1. SrMnF6 [R-3m], (11-20) surface, 7.1 Å film: r²SCAN electron affinity 5.76 eV
2. cadmium(II) oxide [Pm$\bar{3}$n], (111) facet, 5.4 Å film: HSE06 electron affinity 4.06 eV